{"compound": "PbSn2GeSe4", "system": "atomically thin sheet", "method": "PET-MAD-S 1.6 (machine-learned potential)", "energy of mixing from SnGeSe2 and SnPbSe2 as such sheets [meV/atom]": 0.246}
{"compound": "Sn4Pb3GeSe8", "system": "sheet", "method": "PET-MAD-S 1.6 (machine-learned potential)", "energy of mixing from SnGeSe2 and SnPbSe2 as such sheets [meV/atom]": 1.122}